Calculated properties

Compound & Space group & Case & Method & Remark & Result \\
\hline
Rb4Ta3NbO12 & Im-3m & - & SevenNet-0 (machine-learned potential) & - & ΔH$_{f}$ -2.5 eV atom⁻¹ \\
cubic Sc$_{2}$AgIn & Fm$\bar{3}$m & - & r²SCAN+SOC & - & ΔH$_{f}$ -0.4 eV atom⁻¹ \\
rhombohedral In$_{6}$AlP$_{5}$As$_{2}$ & R3m & - & r²SCAN & - & harmonic average of the effective mass of holes over crystal directions 0.206 m_e \\
V3C2N & Immm & +1.5% biaxial strain in the (001) plane & GGA-PBEsol & - & lowest optical phonon frequency at Γ (imaginary shown as negative) 80.32 cm-1 \\
rhombohedral ordered ZnSn$_{0.5}$Si$_{0.5}$O$_{3}$ & R3 & (11$\bar{2}$0) biaxial strain, ε = +1.2% & GGA-PBEsol & - & V/N 10 Å³ per atom \\
monoclinic ordered Ga$_{0.25}$Al$_{0.75}$As$_{0.75}$Sb$_{0.25}$ & Cm & (100) biaxial strain, ε = -1% & GGA-PBEsol & - & total energy per atom referenced to zero strain 2.266 meV/atom; average in-plane stress (σ$_{xx}$ + σ$_{yy}$)/2 (tensile > 0) -1.520 GPa \\
Rb2PdTeSe & Imm2 & - & DFT-LDA & without LO-TO splitting & top zone-centre optical mode 223 cm-1 \\
cubic Y$_{3}$AlN & Pm$\bar{3}$m & - & HSE & - & Voigt-Reuss-Hill Poisson ratio ν$_{VRH}$ 0.189; aggregate compressional wave velocity V$_{P}$ 6.371 km/s; v$_{t}$ (polycrystal) 3.943 km/s; Debye temperature from elastic constants 465.1 K \\
orthorhombic CdPbGeO$_{4}$ & Pmc2$_{1}$ & (100) biaxial strain, ε = +1.6% & GGA-PBEsol & - & V/N 14 Å³ per atom \\
triclinic Pd$_{3}$Pt$_{5}$In$_{4}$ & P$\bar{1}$ & - & SevenNet-0 (machine-learned potential) & - & V/N 17 Å³ per atom \\
trigonal Mg$_{2}$ZnO$_{3}$ & P3m1 & - & DFT-LDA & - & V/N 12 Å³ per atom \\
rhombohedral Pb$_{4}$SnSTe$_{4}$ & R3m & - & DFT-LDA & - & computed smallest valence-to-conduction band gap at the same k-point 0.333 eV \\
orthorhombic copper germanide & - & - & DFT-LDA & - & density of electronic states g(E) within roughly 0.2 eV on either side of the Fermi level 0.276 states/eV per atom \\
hexagonal CaAuSb & P6$_{3}$mc & - & GGA-PBEsol & - & density of electronic states g(E) within roughly 0.2 eV on either side of the Fermi level 0.062 states/eV per atom \\
hexagonal TaAu$_{2}$ & P6$_{3}$/mmc & - & GGA-PBEsol & - & computed band gap 0.0 eV \\
orthorhombic AgHSe & Aem2 & (100) biaxial strain, ε = +1% & SCAN+rVV10 & - & V/N 20 Å³ per atom \\